Task: estimate the r²SCAN result for Ta_Ga in chromium gallium carbide MAX phase (1 out of 8) (remark: doubtful).
Answer: substitution energy -1.47 eV

Q: What does PET-OMAD-S (machine-learned potential) give for Pb_Al in SrScPd2Al (space group #119) (1 out of 5)?
A: The substitution energy is 0.47 eV.

Q: What does r²SCAN give for Y_Sr in SrTaNO2 (space group #108) (1 out of 8)?
A: The substitution energy is 0.13 eV.

Q: What does GAM give for Br_S (site 1 of 3) in Ag3AsS4 (silver thioarsenate) (space group #31) (1 out of 16) (remark: doubtful: it includes the strain energy of another functional's geometry)?
A: The substitution energy is -0.15 eV.

Task: estimate the r²SCAN result for Ag_Ru in RuFeRhGa (space group #216) (1 out of 8) (remark: doubtful: it includes the strain energy of another functional's geometry).
Answer: substitution energy 0.73 eV

Task: estimate the PET-MAD-S 1.6 (machine-learned potential) result for Mg_Zn in Au3Ag2Zn2 (space group #12) (1 out of 8).
Answer: substitution energy -0.76 eV

Q: What does BEEF-vdW give for Al_Ga in Mg14InGa (space group #123) (1 out of 4) (remark: doubtful: it includes the strain energy of another functional's geometry)?
A: The substitution energy is 0.31 eV.

Task: estimate the TM result for Fe_Ni in MnNiN2 (space group #122) (1 out of 8) (remark: doubtful: it includes the strain energy of another functional's geometry).
Answer: substitution energy -0.70 eV

Task: estimate the r²SCAN result for Co_Ta in A15 Ta3Au (1 out of 24).
Answer: substitution energy 0.61 eV

Task: estimate the PBEsol result for Mo substituting for V in VRh (space group P4/mmm) (1 in 16).
Answer: substitution energy 0.39 eV

Task: estimate the r²SCAN result for Sn substituting for Al (site 1 of 3) in Ca2IrPt3Al4 (space group C222) (1 in 12).
Answer: substitution energy 0.90 eV

Q: What does PBEsol give for As substituting for S (site 6 of 7) in MgZn7S7Se (space group P3m1) (1 in 21)?
A: The substitution energy is 2.60 eV.

Task: estimate the r2SCAN+rVV10 result for Au substituting for Co in Mn2CoAl (space group F-43m) (1 in 8).
Answer: substitution energy -0.17 eV

Task: estimate the SCAN+rVV10 result for Se substituting for Ni (site 2 of 3) in Ba6Ni5O15 (space group R32) (1 in 5) (remark: doubtful: it includes the strain energy of another functional's geometry).
Answer: substitution energy 0.42 eV

Q: What does optB88-vdW give for Bi_Ge in hexagonal germanium dioxide (1 out of 9) (remark: doubtful: it includes the strain energy of another functional's geometry)?
A: The substitution energy is 3.22 eV.

Q: What does rMS-RPBEl give for P_Se (site 2 of 4) in Ta2WMoSe8 (space group #187) (1 out of 32) (remark: doubtful: it includes the strain energy of another functional's geometry)?
A: The substitution energy is 1.25 eV.